Simulation summary

Pd3Pt2 (I4/mmm) by PBEsol -> calculated band-gap energy 0.00 eV
Ag4TeSe2 (P1), (10-1) face by r2SCAN+rVV10 -> specific surface energy 0.50 J/m^2
Fe5Co4 (I4/mmm), (310) face by r2SCAN -> work function φ 4.11 eV
Zr3NbC4 (R-3m), dilute Bi solute by r2SCAN -> dilute heat of solution of Bi 5.59 eV, dissolution energy of bismuth at saturation 5.59 eV, change in crystal volume on incorporating a single bismuth impurity 11.0 Å^3
Ge2Te3 (C2/m) by r2SCAN -> bulk modulus K 9 GPa
Tl2HfSe3 (P2_1/m) by G0W0@r2SCAN (with r2SCAN's spin-orbit coupling added) -> calculated spin-orbit-corrected G0W0 minimum direct gap 1.42 eV, calculated ΔE_g (direct minus fundamental, SOC-corrected G0W0) 0.18 eV
Y4GeN3 (P6_3/mmc) by r2SCAN -> atomic volume 16.9 A^3/atom
Zn3Mo2O9 (P2_1/m), (001) face by r2SCAN+U -> specific surface energy 0.50 J/m^2
CuCd2GaSe4 (Pmn2_1) by r2SCAN -> shear modulus of elasticity 21 GPa, Young's modulus 55 GPa
La2Cu2Ag (Cmmm) by LDA -> formation energy from the elements -0.19 eV/atom
TaNb2O6 (P4_2/mnm) by HSE06 -> formation energy from the elements -2.67 eV/atom
CoNi2AlSi5 (C2/c) by r2SCAN -> formation energy from the elements -0.45 eV/atom